First-principles data

Formula	Symmetry	Case	Theory	Remark	Result	lab value
As4Se3	R-3m	at 6 GPa	r2SCAN+D3(BJ)	-	volume 20 A^3/atom	-
In₄CN₂O	I4̄2m, tetragonal	-	r²SCAN	-	theoretical density 6.683 g cm⁻³; avg. NN distance r_NN 2.169 Å; lattice parameter a 5.002 Å; unit-cell edge length c 10.24 Å; average of the 4 shortest interatomic distances from the In site 2.183 Å	-
TaNb3BiN3	Cm	-	GGA-PBEsol	-	bulk modulus B_0 137 GPa	-
Ga₄PAsSb₂	R3m, rhombohedral	at a pressure of 6 GPa	HISS	doubtful	computed E_g^dir 0.680 eV	-
Hf₂Nb₂Cu	I4/mmm, tetragonal	-	HSE	-	computed band gap 0.0 eV	-
BaRhIrGa₂	I4̄m2, tetragonal	-	r2SCAN+rVV10+SOC	-	electronic density of states near the Fermi level (within about 0.2 eV) 0.299 states/eV per atom	-
Cr3Si-type Nb₃Rh	-	-	r²SCAN	-	lattice parameter a 5.148 Å; theoretical density 9.291 g cm⁻³; avg. NN distance r_NN 2.650 Å; minimum first-shell coordination distance d_min of Rh 2.878 Å; longest Rh–X distance (X = first-shell neighbor) 2.878 Å	a = 5.115 Å (A15, quenched from 1000 C, X-ray diffraction)
K₂CdSiSe₄	I4̄2m, tetragonal	-	GGA-PBEsol	-	formation energy per atom -0.9 eV atom⁻¹	-
Ga₄SiGe₃P₄	Cm, monoclinic	-	r²SCAN	-	formation energy per atom -0.3 eV atom⁻¹	-
CrFePd₈Au₂	Fmmm, orthorhombic	-	HISS	not the ground state	computed band gap 0.0 eV	-
MgCdSe₂	R3m, rhombohedral	under uniaxial strain of -2.4% in the [0001] direction	HSE	-	computed E_g^dir 2.343 eV; ΔE vs. the undeformed cell 3.442 meV per atom; axial stress under uniaxial loading (tensile positive) -1.463 GPa	-
Sn₂Pb₂S₃Se	Pmmm, orthorhombic	-	GGA-PBEsol	-	volume 25 A^3/atom	-